Task: estimate the r2SCAN ΔSCF on r2SCAN+rVV10 geometries result for a C atom (in C12H14Hf; bonded to 3 C and Hf; one of 2 alike) of the adsorbed product of the step O-Hf(MeCp)2(OMe)* + H → O-Hf(MeCp)2* + MeOH (earlier: Hf(MeCp)2Me(OMe) binds at O-H and loses Me as CH4) on hydroxylated α-cristobalite SiO₂(101) (single silanols, 4.9 OH/nm²) (at a coverage of 0.61/nm²) (remark: its lab check passed, but had no case like this; the product may have lower forms).
Answer: core-level C 1s binding energy (from the vacuum level of the adsorbate-free surface, calibrated to one measured line) 290.00 eV